Simulation summary

reaction Rh(cod)(Cp)* + H* → Rh(cod)* + CpH* on Rh(111) precovered with 10.2 H per nm², 1.57 nm² cell, cod: 1,5-cyclooctadiene by r2SCAN+rVV10//rev-vdW-DF2 (remark: the same calculation in rev-vdW-DF2 missed its lab check on clean surfaces' barriers; a lower path may have been missed; only an estimate, as no saddle converged; the slab's lower magnetic state isn't used) → activation barrier from the separately adsorbed reactants 0.97 eV